Computed values

At the ωB97M-V/SMD//B3LYP-D4 level, Si-Si scission by HCl(aq) (Si model cluster: Si(OH)₃-SiH₃) (3 more waters included explicitly, 1 mol dm⁻³ etchant with its components already associated, proceeds directly with no adduct) (remark: this method missed its lab check) shows a ΔG(separated reactants → reactant complex) at 25 °C of 14.6 kJ mol⁻¹, a Gibbs free energy of the transition state (Si–Cl formation, Si–Si cleavage and 2 H transfers) relative to the separated reactants at 25 °C of 120.7 kJ mol⁻¹ and a relative free energy of the product complex (PC) at 25 °C, with the sum of the isolated reactants set to zero of -73.0 kJ mol⁻¹.
At the ωB97M-V/SMD//B3LYP-D4 level, the aqueous cleavage of the Ti-N bond of Ti(OOH)(OH)2-NHTi(OH)3 (a cluster model of titanium nitride in peroxide) by HF with H3O⁺ (explicit solvation by 3 extra waters, 1 molar etchant in preassociated form, bond from metal to entering group formed first) (remark: this method missed its lab check; includes the metal's uptake of water; the metal may hold too few waters; forms with a further bridge, which can be much lower, were left out) shows a ΔG(separated reactants → reactant complex) at 25 °C of -10.9 kJ mol⁻¹, a Gibbs free energy difference ΔG at 25 °C of transition state 1 (Ti-F formation accompanied by H transfer) with respect to the sum of the isolated reactants of -1.9 kJ mol⁻¹, a ΔG of the intermediate vs. separated reactants (bond intact, new ligand other than H2O on the metal, 25 °C) of -57.2 kJ mol⁻¹ and a relative free energy of the product complex (PC) at 25 °C, with the sum of the isolated reactants set to zero of -92.2 kJ mol⁻¹.
At the ωB97M-V/SMD//B3LYP-D4 level, aqueous Ge–Ge bond scission in the Ge model cluster GeH(GeH₃)(OH)–GeH₃ by HF (reactants plus 3 explicit H2O, etchant conc. 1 M, direct non-adduct route) (remark: this method missed its lab check) shows a ΔG(separated reactants → reactant complex) at 25 °C of 18.7 kJ mol⁻¹, a Gibbs free energy of the transition state (Ge–F formation, Ge–Ge cleavage and 2 H transfers) relative to the separated reactants at 25 °C of 134.2 kJ mol⁻¹ and a relative free energy of the product complex (PC) at 25 °C, with the sum of the isolated reactants set to zero of 1.9 kJ mol⁻¹.
At the PBE0-D3(BJ)/SMD//B3LYP-D4 level, ethylenediamine-promoted Si–O bond hydrolysis of the SiO₂ cluster model Si(OH)₂F-OSi(OH)₃ in water (microsolvated by 3 extra waters, 1 mol/L etchant, associative route) (remark: this method missed its lab check) shows a ΔG(separated reactants → reactant complex) at 25 °C of -33.1 kJ mol⁻¹, a Gibbs free energy difference ΔG at 25 °C of transition state 1 (Si-O formation accompanied by H transfer) with respect to the sum of the isolated reactants of 11.0 kJ mol⁻¹, a Gibbs free energy of the intermediate (adduct) relative to the separated reactants at 25 °C of -14.7 kJ mol⁻¹, a ΔG_TS2 (Si-O breaking + H transfer, T = 25 °C, relative to the free reactants) of 20.4 kJ mol⁻¹ and a relative free energy of the product complex (PC) at 25 °C, with the sum of the isolated reactants set to zero of -16.5 kJ mol⁻¹.
According to r2SCAN-D4/SMD//B3LYP-D4, the aqueous cleavage of the Si-Si bond of Si(SiH3)2(OH)-SiH3 (a cluster model of silicon) by OH⁻ (3 further explicit waters, etchant at 1 mol/L, associative path) (remark: this method missed its lab check) has a ΔG(separated reactants → reactant complex) at 25 °C of -21.0 kJ mol⁻¹, a Gibbs free energy difference ΔG at 25 °C of transition state 1 (Si-O formation accompanied by H transfer) with respect to the sum of the isolated reactants of 32.1 kJ mol⁻¹, a Gibbs energy change from the separated reactants to the first intermediate (adduct) at 25 °C of 9.8 kJ mol⁻¹, a free energy of the Si–Si cleavage transition state TS2 at 25 °C relative to the reactants at infinite separation of 33.0 kJ mol⁻¹, a ΔG(IM2) relative to isolated reactants (bond cleaved, new group on central atom, T = 25 °C) of 4.8 kJ mol⁻¹ and a free energy of the H-transfer transition state TS3 relative to the isolated reactants at 25 °C of -4.0 kJ mol⁻¹.
At the ωB97M-V/C-PCM//B3LYP-D4 level, the oxidation of the Si–H bond in the silicon cluster model Si(SiH₃)₂F–H by aqueous H₂O₂ (3 additional explicit water molecules, 1 M etchant, stepwise oxidation) (remark: this method missed its lab check) shows a ΔG(separated reactants → reactant complex) at 25 °C of 22.0 kJ mol⁻¹, a Gibbs free energy of the intermediate (adduct) relative to the separated reactants at 25 °C of 51.3 kJ mol⁻¹, a relative Gibbs energy of TS2 at 25 °C (forming H–O, breaking Si–H and O–O, separated reactants = 0) of 108.5 kJ mol⁻¹ and a relative free energy of the product complex (PC) at 25 °C, with the sum of the isolated reactants set to zero of -414.7 kJ mol⁻¹.
According to DLPNO-CCSD(T)/CBS//B3LYP-D4 plus ωB97M-V/SMD solvation, hydrolysis of the Si–N bond in the silicon nitride cluster model Si(OH)₃-NH₂ by water in aqueous solution (pure water, 3 explicit water molecules added, via the associative pathway) (remark: this method missed its lab check) has a ΔG(separated reactants → reactant complex) at 25 °C of 10.7 kJ mol⁻¹, a free energy of TS1 with respect to the isolated reactants at 25 °C (Si–O formation with 2 H transfers) of 62.3 kJ mol⁻¹, a Gibbs free energy of the intermediate (adduct) relative to the separated reactants at 25 °C of -7.6 kJ mol⁻¹, a free energy of the second transition state (Si–N bond breaking) relative to the isolated reactants at 25 °C of 7.2 kJ mol⁻¹ and a relative free energy of the product complex (PC) at 25 °C, with the sum of the isolated reactants set to zero of -38.2 kJ mol⁻¹.
At the ωB97M-V/C-PCM//B3LYP-D4 level, Si–O bond cleavage in Si(NHSiH₃)(OSiH₃)(OH)-OSiH₃ (silicon oxynitride cluster model) via acid hydrolysis with H₃O⁺ in water (microsolvated by 3 extra waters, 1 mol/L etchant, associative route) (remark: this method missed its lab check) shows a ΔG(separated reactants → reactant complex) at 25 °C of 24.9 kJ mol⁻¹, a G(TS1) − G(separated reactants) for Si–O formation at 25 °C of 43.0 kJ mol⁻¹, a Gibbs energy change from the separated reactants to the first intermediate (adduct) at 25 °C of 31.4 kJ mol⁻¹, a Gibbs free energy change from the separated reactants to the second intermediate, an adduct, at 25 °C of 51.0 kJ mol⁻¹, a free energy of the H-transfer transition state TS3 relative to the isolated reactants at 25 °C of 51.9 kJ mol⁻¹ and a Gibbs free energy change for forming the third intermediate (adduct) from the isolated reactants at 25 °C of 41.4 kJ mol⁻¹.
According to DLPNO-CCSD(T)/CBS//B3LYP-D4 plus ωB97M-V/SMD solvation, the Si–N scission of a water-solvated silicon nitride cluster (Si(NHSiH₃)₂F-NHSiH₃) by HF in combination with the H₃O⁺ cation (3 extra explicit H2O, [preassociated etchant] = 1 M, associative mechanism) (remark: this method missed its lab check) has a ΔG(separated reactants → reactant complex) at 25 °C of 20.5 kJ mol⁻¹, a G(TS1) − G(separated reactants) for Si–F formation at 25 °C of 32.3 kJ mol⁻¹, a Gibbs energy change from the separated reactants to the first intermediate (adduct) at 25 °C of -10.9 kJ mol⁻¹, a Gibbs free energy change from the separated reactants to the second intermediate, an adduct, at 25 °C of -11.7 kJ mol⁻¹, a Gibbs free energy change from the isolated reactants to the second transition state (hydrogen transfer) at 25 °C of -10.8 kJ mol⁻¹ and a Gibbs free energy change for forming the third intermediate (adduct) from the isolated reactants at 25 °C of -29.0 kJ mol⁻¹.
According to r2SCAN-D4/SMD//B3LYP-D4, OH⁻-mediated Si–N bond scission in aqueous solution at a Si(NH₂)-NH vertex of the Si₄(NH)₆ cage (silicon nitride cluster model, H on the other vertices) (microsolvated by 3 extra waters, 1 mol/L etchant, associative route) (remark: this method missed its lab check) has a ΔG(separated reactants → reactant complex) at 25 °C of 20.2 kJ mol⁻¹, a G(TS1) − G(separated reactants) for Si–O formation at 25 °C of 48.4 kJ mol⁻¹, a Gibbs free energy of the intermediate (adduct) relative to the separated reactants at 25 °C of 19.9 kJ mol⁻¹, a ΔG_TS2 (Si-N breaking + H transfer, T = 25 °C, relative to the free reactants) of 25.1 kJ mol⁻¹ and a relative free energy of the product complex (PC) at 25 °C, with the sum of the isolated reactants set to zero of -101.1 kJ mol⁻¹.
According to r2SCAN-D4/SMD//B3LYP-D4, the Si–Si bond-breaking reaction of F⁻ with Si(GeH₃)₂(OH)-SiH₃, a cluster model for SiGe, in water (microsolvated by 3 extra waters, 1 mol/L etchant, associative route) (remark: this method missed its lab check) has a ΔG(separated reactants → reactant complex) at 25 °C of 12.4 kJ mol⁻¹, a G(TS1) − G(separated reactants) for Si–F formation at 25 °C of 36.0 kJ mol⁻¹, a Gibbs energy change from the separated reactants to the first intermediate (adduct) at 25 °C of 27.6 kJ mol⁻¹, a free energy of the Si–Si cleavage transition state TS2 at 25 °C relative to the reactants at infinite separation of 71.8 kJ mol⁻¹, a ΔG(IM2) relative to isolated reactants (bond cleaved, new group on central atom, T = 25 °C) of 53.5 kJ mol⁻¹ and a relative free energy of the product complex (PC) at 25 °C, with the sum of the isolated reactants set to zero of -54.6 kJ mol⁻¹.
According to r2SCAN-D4/SMD//B3LYP-D4, the aqueous cleavage of the Zr-O bond of Zr(OH)3-OSi(OH)3 (a cluster model of a silicate of Zr) by water (hydrolysis in pure water, 3 additional explicit water molecules) (remark: this method missed its lab check; includes the metal's uptake of water; the metal may hold too few waters; forms with a further bridge, which can be much lower, were left out) has a ΔG(separated reactants → reactant complex) at 25 °C of -40.7 kJ mol⁻¹, a Gibbs energy of the activated complex for zirconium–oxygen bond rupture minus that of the isolated reactants at 25 °C of 5.6 kJ mol⁻¹ and a relative free energy of the product complex (PC) at 25 °C, with the sum of the isolated reactants set to zero of -20.2 kJ mol⁻¹.
According to LC-ωPBE-D3(BJ)/SMD//B3LYP-D4, the reaction SiH(SiH₃)F-SiH₃ + H2O (Si-Si cleavage, aqueous, Si cluster model) (pure water, 3 explicit water molecules added, via the associative pathway) (remark: this method missed its lab check) has a ΔG(separated reactants → reactant complex) at 25 °C of 16.7 kJ mol⁻¹, a Gibbs free energy of the intermediate (adduct) relative to the separated reactants at 25 °C of 67.6 kJ mol⁻¹, a Gibbs free energy of TS2 (Si–Si cleavage with 2 H transfers) relative to the separated reactants at 25 °C of 101.3 kJ mol⁻¹ and a relative free energy of the product complex (PC) at 25 °C, with the sum of the isolated reactants set to zero of -74.8 kJ mol⁻¹.
At the DLPNO-CCSD(T)/CBS//B3LYP-D4 plus ωB97M-V/SMD solvation level, the aqueous oxidation of the Si-Sb bond of SiH2(OH)-SbH2 (a cluster model of antimony-doped silicon) by HO2⁻ (3 additional explicit water molecules, 1 M etchant, stepwise oxidation) (remark: this method missed its lab check) shows a ΔG(separated reactants → reactant complex) at 25 °C of -12.2 kJ mol⁻¹, a G(TS1) − G(separated reactants) for Si–O formation at 25 °C of 24.4 kJ mol⁻¹, a Gibbs free energy of the intermediate (adduct) relative to the separated reactants at 25 °C of -9.6 kJ mol⁻¹, a relative Gibbs energy of TS2 at 25 °C (forming Sb–O, breaking Si–Sb and O–O, separated reactants = 0) of 8.3 kJ mol⁻¹ and a relative free energy of the product complex (PC) at 25 °C, with the sum of the isolated reactants set to zero of -428.6 kJ mol⁻¹.
At the PBE0-D3(BJ)/SMD//B3LYP-D4 level, the aqueous cleavage of the Si-Ge bond of SiH2(OH)-GeH3 (a cluster model of SiGe) by HF2⁻ (3 further explicit waters, etchant at 1 mol/L, associative path) (remark: this method missed its lab check) shows a ΔG(separated reactants → reactant complex) at 25 °C of 18.0 kJ mol⁻¹, a free energy of TS1 with respect to the isolated reactants at 25 °C (Si–F formation with 2 H transfers) of 51.6 kJ mol⁻¹, a Gibbs energy change from the separated reactants to the first intermediate (adduct) at 25 °C of 35.7 kJ mol⁻¹, a free energy of the second transition state (Si–Ge bond breaking) relative to the isolated reactants at 25 °C of 48.4 kJ mol⁻¹, a ΔG(IM2) relative to isolated reactants (bond cleaved, new group on central atom, T = 25 °C) of 32.8 kJ mol⁻¹ and a free energy of the H-transfer transition state TS3 relative to the isolated reactants at 25 °C of 42.8 kJ mol⁻¹.
According to PBE0-D3(BJ)/SMD//B3LYP-D4, the aqueous cleavage of the Si-O bond of SiF3-OSiH3 (a cluster model of SiO2) by HCl (3 further explicit waters, etchant at 1 mol/L, its parts already together, associative path) (remark: this method missed its lab check) has a ΔG(separated reactants → reactant complex) at 25 °C of 24.5 kJ mol⁻¹, a G(TS1) − G(separated reactants) for Si–O formation at 25 °C of 44.8 kJ mol⁻¹, a Gibbs energy change from the separated reactants to the first intermediate (adduct) at 25 °C of 36.2 kJ mol⁻¹, a Gibbs free energy change from the isolated reactants to the second transition state (hydrogen transfer) at 25 °C of 63.1 kJ mol⁻¹, a Gibbs free energy change from the separated reactants to the second intermediate, an adduct, at 25 °C of 41.0 kJ mol⁻¹ and a ΔG of TS3 vs. separated reactants (Si-Cl bond forming, 2 H transfers, 25 °C) of 76.9 kJ mol⁻¹.